DFT results

Q: What does r²SCAN give for the (01-11) surface of Ti3NbMn6Al2 (P3m1)?
A: The surface energy is 2.18 J/m2.

Task: estimate the r²SCAN result for a (111) slab of monoclinic Al2MgSe4 (Pm, #6).
Answer: surface energy 0.35 J/m2

Q: What does PBEsol give for a (130) slab of orthorhombic B2N5Nb11 (Pmn2_1, #31)?
A: The surface energy is 2.72 J/m2.

Q: What does r²SCAN give for the (100) surface of NbO(PO4) (P-4m2)?
A: The surface energy is 1.36 J/m2.

Task: estimate the r²SCAN result for a (20-1) slab of monoclinic MnO (C2/c, #15).
Answer: surface energy 0.61 J/m2

Q: What does r²SCAN give for the (111) surface of Be13Si3B6C2 (I-43m) (remark: may be polar)?
A: The surface energy is 1.50 J/m2.

Task: estimate the r²SCAN result for a (100) slab of monoclinic Al5Be4In4LiN20Si6 (Pc, #7) (remark: may be polar).
Answer: surface energy 2.22 J/m2

Task: estimate the r²SCAN result for a (100) slab of tetragonal Al2HfOs4Ta (P4/mmm, #123).
Answer: surface energy 2.84 J/m2

Task: estimate the r2SCAN+rVV10 result for the (001) surface of Rb5Zr4F21 (P21).
Answer: surface energy 0.35 J/m2

Q: What does r²SCAN give for a (01-11) slab of trigonal Co2Pt (P-3m1, #164)?
A: The surface energy is 1.75 J/m2.

Task: estimate the r2SCAN+rVV10 result for a (010) slab of orthorhombic As2Au2BaCa (Pnnm, #58).
Answer: surface energy 0.86 J/m2

Task: estimate the r2SCAN+rVV10 result for a (010) slab of triclinic C19N (P-1, #2).
Answer: surface energy 3.58 J/m2

Q: What does r²SCAN give for a (221) slab of tetragonal FeMn3 (P4/mmm, #123)?
A: The surface energy is 2.04 J/m2.

Q: What does r²SCAN give for the (311) surface of V3Mn3Fe4Si2C2 (F-43m)?
A: The surface energy is 2.46 J/m2.

Task: estimate the r²SCAN result for the (010) surface of Cr3Ta7O19 (Pm) (remark: may be polar).
Answer: surface energy 0.88 J/m2

Task: estimate the PBEsol result for a (211) slab of cubic CV3Zr3 (Fd-3m, #227).
Answer: surface energy 2.27 J/m2

Q: What does r²SCAN give for a (210) slab of CsCl-type GaRu?
A: The surface energy is 2.19 J/m2.

Task: estimate the r²SCAN result for a (0001) slab of hexagonal Fe3Ge (P6_3/mmc, #194).
Answer: surface energy 1.74 J/m2

Q: What does r²SCAN give for a (103) slab of tetragonal SiW (P4/nmm, #129)?
A: The surface energy is 2.76 J/m2.

Q: What does r²SCAN give for a (103) slab of tetragonal Au2BaO2 (I4_1/amd, #141) (remark: may be polar)?
A: The surface energy is 0.73 J/m2.

Q: What does r²SCAN give for the (12-1) surface of Ni12Ga7GeAs4 (Pm) (no spin)?
A: The surface energy is 1.45 J/m2.

Task: estimate the r2SCAN+rVV10 result for a (100) slab of tetragonal Cs4SnTe4 (I-42m, #121).
Answer: surface energy 0.10 J/m2

Q: What does r²SCAN give for a (001) slab of orthorhombic BCoMn (Pnma, #62)?
A: The surface energy is 2.59 J/m2.

Q: What does r²SCAN give for the (001) surface of CdFeO3 (Pnma)?
A: The surface energy is 0.88 J/m2.

Task: estimate the r2SCAN+rVV10 result for the (114) surface of Cu2FeAlTe4 (P-4m2).
Answer: surface energy 0.50 J/m2

Q: What does r²SCAN give for a (201) slab of monoclinic Al2O3 (Cc, #9)?
A: The surface energy is 1.21 J/m2.
Measurements on Al2O3 (phase not stated) find a mean surface energy of 0.905 J/m² (face).

Q: What does r2SCAN+U give for a (10-1) slab of monoclinic Cr6La6O17 (C2, #5)?
A: The surface energy is 1.63 J/m2.

Q: What does r²SCAN give for the (111) surface of FeCoSb (F-43m)?
A: The surface energy is 1.47 J/m2.

Task: estimate the r2SCAN+rVV10 result for a (111) slab of cubic O6RhSc3 (Ia-3, #206).
Answer: surface energy 1.48 J/m2

Q: What does r²SCAN give for a (100) slab of orthorhombic C3FNSi4 (Pnma, #62)?
A: The surface energy is 0.04 J/m2.

Q: What does PBEsol give for a (111) slab of orthorhombic FeIn6Rh (Pmn2_1, #31)?
A: The surface energy is 0.96 J/m2.

Q: What does r²SCAN give for a (13-1) slab of monoclinic Cu3LiO6Ti2 (C2/m, #12)?
A: The surface energy is 0.72 J/m2.